DFT results

- MgTiS3 [P4mm]: vdW-DF-C09 formation energy per atom -1.23 eV/atom